Simulation summary

formula	symmetry	functional	elastic shear modulus [GPa]	Young's modulus [GPa]
hexagonal ScNb4B6P2	P-6m2, #187	r2SCAN	195	458